Calculated properties

crystal; symmetry; theory; volume [Å³/atom]
CsInBiSb; Cmmm, orthorhombic; r2SCAN+rVV10; 40
InAsF6; R-3; r2SCAN+rVV10; 14
Ti2Ni2GeSi; Pmc21; PBE; 14
ThGeOTe2; P4/nmm, tetragonal; r2SCAN+rVV10; 24